Calculated properties

formula; system; functional; remark; result
(100) HfF4 surface; ligand transfer F* + Sn(acac)2 → acac* + SnF(acac), which hands acac to a top Hf atom (originally bonded to 6 F), 1.52 nm² slab cell; r2SCAN+rVV10; not checked against measurements; "binding energy of the reactant on the surface before reaction (negative if bound) -2.01 eV; ΔE_r from isolated reactants to desorbed products -1.37 eV; energy change from the separated reactants to the products as adsorbed, desorption not included -1.65 eV; ΔE_des of the gaseous product 0.28 eV; E_rxn for the most stable form of the surface found, isolated reactants to isolated products -1.48 eV"
Si(100)-(2×1), with one H on each dimer atom; reaction Si-H* + SiH2Me2 → Si-SiHMe2* + H2 (ligand exchange on a hydrogen-ended surface), 1.18 nm² cell; HSE06-D3(BJ)//r2SCAN+rVV10 with a CCSD(T) cluster correction; not checked against measurements; "reactant E_ad (negative for exothermic adsorption) -0.35 eV; ΔE from infinitely separated reactants to infinitely separated products -0.26 eV; net energy change for adsorption plus surface reaction, starting from separated reactants and excluding product desorption -0.29 eV; volatile by-product desorption energy 0.03 eV"
clean (110) surface of Ta; reaction H2O → OH* + H* (dissociative adsorption), in-plane supercell area 1.23 nm²; r2SCAN+rVV10; not checked against measurements; "pre-reaction adsorption energy, negative when bound -0.88 eV; reaction energy from separated reactants to product -3.51 eV"
β-Si3N4(10-10) with 4.5 NH2 and 4.5 NH per nm²; etch step (*N)3Si(NH2) + HCl(g) → (*N)2SiCl(NH2) + *NH (HCl breaking the Si-N back bond), 1.32 nm² cell; HSE06-D3(BJ)//r2SCAN+rVV10; "not checked against measurements; a proton is already shared or passed in the adsorbed state"; initial-state adsorption energy E_ad (negative for binding) -1.57 eV
hydroxylated α-Al2O3(0001), with 15.3 bridging OH per nm²; reaction O-H* + B(OiPr)3 → O-B(OiPr)2* + iPrOH (first ligand exchange), 1.37 nm² cell; r2SCAN+rVV10; not checked against measurements; "reactant E_ad (negative for exothermic adsorption) -0.98 eV; ΔE from infinitely separated reactants to infinitely separated products -0.15 eV; net energy change from isolated reactants to isolated products at the most favorable site examined -0.29 eV; net energy change for adsorption plus surface reaction, starting from separated reactants and excluding product desorption -0.87 eV; volatile by-product desorption energy 0.73 eV"
α-AlF3(01-12) at the pentacoordinated surface site; ligand transfer F* + HBr → Br* + HF, which hands Br to a top Al atom (originally bonded to 5 F), 1.92 nm² slab cell; RPBE//r2SCAN+rVV10; not checked against measurements; binding energy of the reactant on the surface before reaction (negative if bound) -0.26 eV
α-cristobalite SiO2(101) with 4.9 single silanols per nm²; "reaction O-Co(iPr-amd)* + H2 → O-CoH* + HiPr-amd (co-reactant's ligand exchange; following O-H* + Co(iPr-amd)2 → O-Co(iPr-amd)* + HiPr-amd; the grafted Co is bonded to one O and one OH of the surface; iPr-amd = N,N'-diisopropylacetamidinato), 1.63 nm² cell"; rev-vdW-DF2//r2SCAN+rVV10; "not checked against measurements; the reference surface isn't in its lowest form; the reference surface relaxed to a lower form"; "pre-reaction adsorption energy, negative when bound -0.06 eV; reaction energy after desorption of the gaseous product, relative to the separated reactants 1.57 eV; reaction energy for the lowest-energy site found, between separated reactants and separated products 1.38 eV; E_rxn with the gaseous product still adsorbed, relative to the separated reactants -0.13 eV; energy of desorption of the gaseous product 1.70 eV"
3C-SiC(001)-2x1, H-covered except at the site; reaction H(g) + Cl* → HCl(g) (abstraction by a radical) at a surface Si atom, Si-H at a neighbouring site, 1.52 nm² periodic surface cell; ωB97M-V//r2SCAN+rVV10; not checked against measurements; "pre-reaction adsorption energy, negative when bound 0.02 eV; reaction energy after desorption of the gaseous product, relative to the separated reactants 0.07 eV; E_rxn with the gaseous product still adsorbed, relative to the separated reactants -0.05 eV; energy of desorption of the gaseous product 0.12 eV"
hydroxylated bixbyite In2O3(111), with 3.4 bridging OH per nm²; reaction O-H* + SiCl4 → O-SiCl3* + HCl (first ligand exchange), 1.78 nm² cell; r2SCAN+rVV10; "not checked against measurements; includes a rearrangement of the surface"; reactant E_ad (negative for exothermic adsorption) -1.48 eV
Cl-terminated m-HfO2(-111) (9.2 Cl nm⁻²); ligand transfer Cl* + H(Me2amd) → Me2amd* + HCl (Me2amd = N,N'-dimethylacetamidinate), which hands Me2amd to a top Hf atom (originally bonded to 4 O and 3 Cl), 1.31 nm² slab cell; ωB97M-V//r2SCAN+rVV10; "not checked against measurements; includes the strain of a crowded layer"; "binding energy of the reactant on the surface before reaction (negative if bound) -0.55 eV; E_rxn for the most stable form of the surface found, isolated reactants to isolated products 0.98 eV"
otherwise H-covered Si(001)-2×1, with its top three layers of Ge; reaction B2H6(g) → BH3* + BH3(g) (dissociative adsorption) at the two atoms of one dimer (bare Ge and bare Ge), in-plane supercell area 2.36 nm²; RPBE//r2SCAN+rVV10; not checked against measurements; "pre-reaction adsorption energy, negative when bound 0.21 eV; reaction energy after desorption of the gaseous product, relative to the separated reactants 1.21 eV; reaction energy for the lowest-energy site found, between separated reactants and separated products 1.07 eV"
clean GaAs (110) facet; "reaction Zn(C2H5)2(g) → ZnC2H5* + C2H5* (dissociative adsorption; ZnC2H5 goes to the As atom and C2H5 to the Ga atom) at two top atoms that face each other across a trough (bare Ga and bare As), in-plane supercell area 1.35 nm²"; rev-vdW-DF2//r2SCAN+rVV10; not checked against measurements; "pre-reaction adsorption energy, negative when bound -0.71 eV; reaction energy from separated reactants to product -0.83 eV"
clean (2×2)-reconstructed InP(111)A surface; "reaction Ga(C2H5)3(g) → Ga(C2H5)2* + C2H5* (dissociative adsorption; Ga(C2H5)2 goes to the P atom and C2H5 to the In atom) at two bonded surface atoms (bare In and bare P), in-plane supercell area 1.80 nm²"; RPBE//r2SCAN+rVV10; not checked against measurements; "pre-reaction adsorption energy, negative when bound 0.39 eV; reaction energy from separated reactants to product -0.08 eV"
hydroxylated rutile-phase SnO2(110) bearing 4.7 terminal and 4.7 bridging OH groups per nm²; reaction OH* + HCOOH → O2CH* + H2O (surface group's replacement), in-plane supercell area 1.29 nm²; ωB97M-V//r2SCAN+rVV10; "not checked against measurements; sensitive to the slab's thickness"; "pre-reaction adsorption energy, negative when bound -0.71 eV; reaction energy after desorption of the gaseous product, relative to the separated reactants 0.08 eV; reaction energy for the lowest-energy site found, between separated reactants and separated products -0.21 eV; E_rxn with the gaseous product still adsorbed, relative to the separated reactants -0.71 eV; energy of desorption of the gaseous product 0.79 eV"
Ge(100)(2×1)-I, one I atop each dimer atom; etch step (*Ge)2(*GeI)GeI + Cl2(g) → (*Ge)2GeICl + *GeICl (Cl2 breaking the Ge-Ge dimer bond), 1.28 nm² slab cell; HSE06-D3(BJ)//r2SCAN+rVV10; not checked against measurements; "binding energy of the reactant on the surface before reaction (negative if bound) -0.26 eV; reaction energy relative to the separated reactants -0.39 eV; best-site reaction energy, ΔE_r, with the separated reactants as the zero of energy -0.78 eV"
bare GaP(110) surface; "etch step *PH + HCl(g) → Cl (on 1 Ga) + *PH-H (HCl splitting its H-Cl bond; once the site has reacted with 1 HCl), 1.25 nm² slab cell"; RPBE//r2SCAN+rVV10; not checked against measurements; "binding energy of the reactant on the surface before reaction (negative if bound) -0.25 eV; reaction energy relative to the separated reactants -0.01 eV"
(110) MgF2 surface; ligand transfer F* + Ga(CH3)3 → CH3* + GaF(CH3)2, which hands CH3 to a top Mg atom (originally bonded to 5 F), 1.58 nm² slab cell; HSE06-D3(BJ)//r2SCAN+rVV10; not checked against measurements; binding energy of the reactant on the surface before reaction (negative if bound) -1.01 eV
H-passivated InN(0001), except at the reaction site; "reaction B(C2H5)3(g) + NH2* → NH(B(C2H5)2)* + C2H6(g) (exchange with a surface group; the two bonds swap partners) at a surface In atom, H-covered to 0.75 monolayer, next to an H-covered In, 1.30 nm² periodic surface cell"; RPBE//r2SCAN+rVV10; "not checked against measurements; the surface rearranged as it relaxed"; "pre-reaction adsorption energy, negative when bound 0.20 eV; reaction energy after desorption of the gaseous product, relative to the separated reactants -0.44 eV; E_rxn with the gaseous product still adsorbed, relative to the separated reactants -0.29 eV; energy of desorption of the gaseous product -0.15 eV"
bare GaN(10-10) surface; reaction N2H4 → NHNH2* + H* (dissociative adsorption), in-plane supercell area 0.99 nm²; rev-vdW-DF2//r2SCAN+rVV10; not checked against measurements; "pre-reaction adsorption energy, negative when bound -1.97 eV; reaction energy from separated reactants to product -2.38 eV; E(product, best site found) − E(separated reactants) -2.84 eV"
otherwise clean InAs(001)-β2(2×4); "reaction AsH3(g) + CH3* → AsH2* + CH4(g) (exchange with a surface group; the molecule's H atom bonds to the surface group's C atom, and the rest of the molecule stays on the surface) at a surface In atom at the trench's edge, a neighbouring As bears H, 2.96 nm² cell"; HSE06-D3(BJ)//r2SCAN+rVV10; not checked against measurements; "pre-reaction adsorption energy, negative when bound -0.77 eV; reaction energy after desorption of the gaseous product, relative to the separated reactants -0.83 eV; reaction energy for the lowest-energy site found, between separated reactants and separated products -1.28 eV; E_rxn with the gaseous product still adsorbed, relative to the separated reactants -1.11 eV; energy of desorption of the gaseous product 0.29 eV"
diamond (110) (H-terminated apart from the reacting site); reaction H(g) + CH3* → CH2* + H2(g) (abstraction by a radical) at a surface C atom, C-H at a neighbouring site, 1.07 nm² periodic surface cell; rev-vdW-DF2//r2SCAN+rVV10; not checked against measurements; "pre-reaction adsorption energy, negative when bound -0.21 eV; reaction energy after desorption of the gaseous product, relative to the separated reactants -0.63 eV; E_rxn with the gaseous product still adsorbed, relative to the separated reactants -0.69 eV; energy of desorption of the gaseous product 0.06 eV"
clean AlN (10-10) facet; "reaction SiH4(g) → SiH3* + H* (dissociative adsorption; SiH3 goes to the Al atom and H to the N atom) at two top atoms that face each other across a trough (bare Al and bare N), in-plane supercell area 1.23 nm²"; ωB97M-V//r2SCAN+rVV10; not checked against measurements; "pre-reaction adsorption energy, negative when bound -0.57 eV; reaction energy from separated reactants to product -1.54 eV"
monoclinic ZrO2(-111) bearing 2.3 terminal OH, 2.3 bridging OH and 2.3 H2O per nm² (hydroxylated); "reaction O-H* + Si2Cl6 → O-Si(SiCl3)Cl2* + HCl (first ligand exchange; SiCl3 = trichlorosilyl), A_cell = 1.33 nm²"; rev-vdW-DF2//r2SCAN+rVV10; not checked against measurements; "reactant E_ad (negative for exothermic adsorption) -0.56 eV; net energy change from isolated reactants to isolated products at the most favorable site examined -0.80 eV"
bare NiO(100) surface; "etch step *Ni + *OH + HF(g) → *Ni-F + H2O(g) (HF turning OH into H2O; once the site has reacted with 1 HF), 1.38 nm² slab cell"; r2SCAN+rVV10; "not checked against measurements; no Hubbard U"; "binding energy of the reactant on the surface before reaction (negative if bound) -1.26 eV; ΔE_r from isolated reactants to desorbed products 0.37 eV"